Task: estimate the DFT (PBEsol) result for a 3-atom W cluster on Si(100)-(2×1):Cl with one Cl on each dimer atom (putative global minimum, including any reaction with the surface) (remark: the same calculation in r2SCAN+rVV10 missed its lab check; it reacts with the surface, and a lower structure may well be missing).
Answer: energy per atom relative to the bulk metal 1.94 eV and binding energy per atom against free atoms (positive if bound) 7.20 eV